r2SCAN+rVV10 run on freestanding 2H-WS2 (monolayer, 2% biaxial compressive strain) with one W interstitial inside the sheet (remark: the same atoms are lower as another defect; not checked against measurements) finished: E_f(q = 0), μ_W = μ(bcc W) = 6.42 eV, formation energy in charge state 0 with the chemical potentials at the W-rich limit = 6.42 eV, formation energy in charge state 0 with the chemical potentials at the S-rich limit = 8.92 eV
r2SCAN+rVV10 run on polar orthorhombic Hf0.5Zr0.5O2 (space group 29) with cation-site Nd at 18.8% and compensating O vacancies on 4.69% of the O sublattice, zero stress, one Hf13Zr13Nd6O61 special quasirandom structure (SQS) (remark: the polar phase is strongly distorted) finished: effective coordination of O atoms = 3.3, mean bond length at O sites = 2.160 angstrom
r2SCAN ΔSCF on HSE06 geometries run on (110) silicon with HfO2 over an interlayer of SiO2, mean line of the regular Si atoms inside the amorphous SiO2 on the channel's lower face in a stack (remark: one small model of the interface; includes this model's interface dipole) finished: Si 2p core-level binding energy referenced to the VBM of silicon and calibrated against one experimental peak = 102.66 eV
r²SCAN run on monoclinic hafnia (#14), Hf-site Ag, total magnetization (μB): 0 for q = -1, 1 for q = -2 finished: configuration coordinate displacement ΔQ for the -1/-2 transition = 3.22 amu^½ Å, largest atomic displacement between the -1 and -2 charge states = 0.25 angstrom
r2SCAN+rVV10 run on β-Si3N4(0001) (NH2: 6.0 nm⁻², NH: 6.0 nm⁻²), band of the symmetric N-C stretch of CH3 bonded to N (mixed with the rock of CH3 bonded to N; 2 modes per cell) at the reacting site after the step N-H* + HfCp(NMe2)3 → N-Hf(C5H5)(NMe2)2* + HNMe2, cell area 1.5 nm² (remark: the product may have lower forms) finished: d_avg of the bonds involved in the stretching mode = 1.452 angstrom, Cartesian force constant of the bonded pair projected onto the bond axis = 19.8 eV/Å², weight of the assigned motion in the band = 55 %
rev-vdW-DF2 run on SiH2Br2 on the (321) surface of molybdenum (remark: some starts fell apart, so it may be short-lived) finished: change in zero-point energy upon adsorption = -0.03 eV, Bader charge on the adsorbate (net) = -0.13 e, work function change upon adsorption at one adsorbate per 1.11 nm² = -0.64 eV, highest adsorbate normal-mode frequency (harmonic approximation) = 2143 cm^-1
r2SCAN with HSE06 band edges run on 3C-silicon carbide (#216), P interstitial (remark: a lower state may be missing; an unsure finite-size correction; the guest may have taken a host atom's site) finished: E(5+/3+) - E_VBM = 0.63 eV, E_CBM - E(5+/3+) = 1.60 eV, E(3+/2+) - E_VBM = 1.03 eV, E_CBM - E(3+/2+) = 1.20 eV
HSE run on anatase titania, Ti-site Cu, charge -2, spin 1/2, about C2v symmetry, nucleus: Ti with 6 O at 1.86 to 2.01 Å, 3.71 Å from the atom with the most spin, mean of 2 alike (remark: not checked against measurements) finished: ⁴⁷Ti QCC = -13.9 MHz, EFG asymmetry (V_xx − V_yy)/V_zz = 0.56
r2SCAN on r2SCAN+rVV10 geometries run on dried a-SiO2 with strained, exposed Si atoms and 1.4 free OH groups per nm², Al atom (bonded to 2 C and Cl, and to O of the surface) of intact adsorbed AlMe2Cl, coverage = 0.69/nm2 (remark: one small patch, and a learned potential made the glass; the surface is metastable, as it has a lower form; at best metastable, as a reacted form is lower) finished: ground-state Bader charge of Al = 2.33 e, Bader charge on Al in the core-hole state, including the charge of the hole = 2.46 e, adsorbate's uptake of Bader electrons in response to core ionisation (overstates the charge transfer) = 0.18
r2SCAN ΔSCF run on a-InGaZnO4 at a low density of 5.24 g/cm³, O atom (neighbours Zn at 2.04 Å (which has 4 O), In at 2.08 Å (5 O), In at 2.14 Å (5 O), In at 2.16 Å (6 O)), sample 4, generated by quenching, no defect introduced (remark: not checked against measurements; a learned potential made the glass) finished: O 1s core-level binding energy shift relative to the O average in the defect-free film = -0.33 eV
HSE run on interstitial O in amorphous In-Ga-Zn oxide (In:Ga:Zn = 3:2:1), at a site where it rests at charge 0 as a peroxide ion, with O bonded to Zn at 2.10 Å, In at 2.13 Å, In at 2.37 Å, and O bonded to Ga at 2.08 Å, In at 2.27 Å, In at 2.58 Å, Fermi level at the conduction band minimum, against ½O2 (remark: a learned potential made the glass; not checked against measurements, and a related check on crystals missed; a single hole may be bound too weakly; one site in one model) finished: E_form, charge state -1 = 0.85 eV
r²SCAN run on Hf0.5Zr0.5O2 with the monoclinic P21/c structure and 9.38% cationic substitution by Ce, zero stress, one Zr15Hf14Ce3O64 special quasirandom structure (SQS) (remark: not checked against measurements) finished: energy above the polar orthorhombic phase (Pca2_1) = -34.0 meV per formula unit
harmonic transition-state theory on optB88-vdW//rev-vdW-DF2 run on surface reaction CH3CN(ads) + O(ads) → CH2CN(ads) + OH(ads) on Cu(111) (remark: the same calculation in rev-vdW-DF2 missed its lab check on barriers) finished: log10 of the reverse reaction rate per site in s⁻¹ at unit coverages and 300 °C = 10.8
harmonic transition-state theory on RPBE//rev-vdW-DF2 run on surface reaction CH2CHCH(ads) + O(ads) → CH2CHC(ads) + OH(ads) on Rh(111) finished: log₁₀(k_1/s⁻¹), forward step, per site with θ = 1 for each adsorbed reactant, T = 200 °C = 0.5, log₁₀(k_1/s⁻¹), forward step, per site with θ = 1 for each adsorbed reactant, T = 300 °C = 2.7, log₁₀(k_1/s⁻¹), forward step, per site with θ = 1 for each adsorbed reactant, T = 400 °C = 4.3, log10 of the reverse reaction rate per site in s⁻¹ at unit coverages and 300 °C = 3.6
a collision-limit estimate on ωB97M-V//PBE0-D3(BJ) run on gas-phase reaction GaMe3(NH2Me) → GaMe3 + MeNH2 (remark: not checked against measurements) finished: log10 of an upper bound on the high-pressure rate constant in s⁻¹ at 200 °C = 9.6, log10 of an upper bound on the high-pressure rate constant in s⁻¹ at 300 °C = 11.0, log10 of an upper bound on the high-pressure rate constant in s⁻¹ at 400 °C = 12.0
r2SCAN-D4//ωB97X-D3(BJ) run on gas-phase DI process e⁻ + SiCl(SH) → 2e⁻ + SiCl⁺ + SH (remark: not checked against measurements) finished: thermochemical threshold at 0 K = 11.09 eV
transition-state theory on r2SCAN+rVV10 run on clean (110) surface of tungsten, reaction HfCp(NMe2)3 → C11H22HfN3* + H* (by C-H scission; HfCp(NMe2)3 = (cyclopentadienyl)tris(dimethylamido)hafnium) at a full inhibitor layer of HCOOH (bound by HCOOH → CHO2* + ½ H2; 7.4 per nm²), A = 1.48 nm², P = 10 Pa (remark: not checked against measurements; the inhibitors move aside, over an unknown barrier; with estimated vibrations) finished: activation energy of the reaction from the adsorbed state, from the local Arrhenius slope at 250 °C = 1.28 eV, log10 of the attempt frequency for reaction from the adsorbed state in s⁻¹ at 250 °C = 13.1, base-10 logarithm of the unimolecular rate constant from the adsorbed state in s⁻¹ at 250 °C = 0.7, decadic logarithm of the reverse reaction rate constant, k in s⁻¹, at 250 °C = 6.9, log10 of the reactive sticking coefficient at 250 °C = -13.5
HSE06 on r2SCAN geometries run on F-substituted ZnO (P63mc, O-site dopant fraction 2.08%, dopant density 8.8×10²⁰ cm⁻³), without spin-orbit coupling, periodic arrangement of neutral dopant atoms, undoped bulk r2SCAN cell dimensions (remark: this method missed its lab check) finished: m_opt,∥c (undoped host, RBA, matched electron concentration) = 0.408 m₀, rigid-band optical mass m*_opt perpendicular to c of the undoped crystal at matched electron density = 0.425 m₀
PBE0-D3(BJ)/SMD//B3LYP-D4 with 12 explicit outer waters run on C2H2N3⁻ binding to [Fe(H2O)6]³⁺ in water (giving [Fe(C2H3N3)(OH)(H2O)4]²⁺ + H2O), ligand, in any protonation state: 1,2,3-triazole (remark: the same calculation in ωB97M-V/SMD missed its lab check; the method's mean absolute error on like measurements is 2.2 log units) finished: log10 of the complex formation constant at 25 °C = 6.3
r2SCAN-D4//ωB97X-D3(BJ) run on the gas-phase dissociative ionization e⁻ + IrOF2 → IrOF⁺ + F + 2 e⁻ (remark: not checked against measurements) finished: thermochemical threshold at 0 K = 14.16 eV
GGA-PBEsol run on tetragonal (P42/nmc) HfO2 with Y on 6.25% of the cation sites and compensating vacancies on 1.56% of the O sites, clamped to the polar phase's (111) plane at -2% biaxial strain, in its own lowest orientation, one quasi-random Hf30Y2O63 cell (remark: not checked against measurements; the tetragonal cell is distorted, and is tetragonal only on average) finished: mean high-frequency relative permittivity = 5.02
B2GP-PLYP-D3(BJ)//ωB97X-D3(BJ) run on Y(SiH3)Cl2 → Y(SiH3)Cl + Cl (gas phase) (remark: not checked against measurements) finished: 0 K bond dissociation energy = 5.30 eV
RPBE//rev-vdW-DF2 run on the reaction chain-C6* → 2 CCC* on Al/Co-terminated CoAl(110), chain-C6: a chain of bare carbon atoms (remark: not checked against measurements; the program warned about an electronic state) finished: reaction energy at infinite separation of the adsorbed species = 0.22 eV
ωB97M-V//ωB97X-D3(BJ) run on gaseous GaH(OiPr)⁻, anion of: hydrido(isopropoxo)gallium finished: ground state multiplicity M = 1